rhombohedral MoSiC2 [R3m], point defect Ga_{Si}, 1/7 substitution by DFT (PBEsol) => density of states within about 0.4 eV of the Fermi level 0.429 states/eV per atom
hexagonal ZrTiInC [P-6m2], neutral point defect N_{i}, 32-atom simulation cell by DFT (PBE) => density of states within about 0.4 eV of the Fermi level 0.380 states/eV per atom
orthorhombic Ca2SnO4 (calcium orthostannate) [Pbam], (100) slab, film thickness 8.6 Å by DFT (PBEsol) => ionization energy 5.65 eV
HgMg4Te5 [I-4], (100) surface, 15.3 Å film by RPBE => theoretical smallest direct gap 0.716 eV
tetragonal MnCoNi6 [P4/mmm] by DFT (PBEsol) => density of states within about 0.4 eV of the Fermi level 1.210 states/eV per atom, spin polarisation near the Fermi level -43.89 %, largest spin moment on one atom 3.232 μB
orthorhombic Ga2AlSb3(010) slab [Imm2], film thickness 19.5 Å by r2SCAN meta-GGA => ionization energy 4.80 eV
HfMoZrTiO8 [P2] by DFT-LDA (remark: doubtful: it includes the strain energy of another functional's geometry) => energy of formation -3.29 eV/atom
2H-aluminum phosphide(10-10) slab, film thickness 10.0 Å by PBE+D3 (remark: doubtful: it includes the strain energy of another functional's geometry) => surface energy 1.00 J/m2
CsCl-type MgPd, neutral point defect Mg_{Pd}, 32-atom simulation cell by DFT (PBEsol) => density of states within about 0.4 eV of the Fermi level 0.365 states/eV per atom
rhombohedral RuIr2NiAl4 [R-3m] by DFT (PBE) (remark: doubtful) => density of states within about 0.4 eV of the Fermi level 0.390 states/eV per atom
Cd9TeSe8 [Cm], middle pair by Stillinger-Weber (force field) => interaction energy of the pair (negative for attraction) -0.039 eV
monoclinic TiCrCl6 [C2], atomically thin sheet, 2-layer by DFT-LDA => work function 5.42 eV
tetragonal Ca2Au2Pb(100) slab [P4/mbm], film thickness 3.9 Å by DFT (PBE) => work function 3.12 eV
monoclinic Ge3SnSi2N8 [Pm] by DFT (PBE) => mean electron mass 0.30 m_e
trigonal MgZn3S4 [P3m1], neutral point defect Va_{Mg}, 32-atom simulation cell by r2SCAN meta-GGA (remark: doubtful: the moment doesn't fit the electron count, so bands are partly filled on this k-mesh) => net spin moment of the cell 1.564 μB, largest spin moment on one atom 0.240 μB
VSnSe4 [P2/m] by PBE+D3(BJ) => lattice constant a 5.684 Å, lattice constant b 3.559 Å, lattice constant c 6.646 Å, density 6.000 g/cm³, mean distance to the nearest neighbour 2.539 Å, β of the conventional cell 91.74 °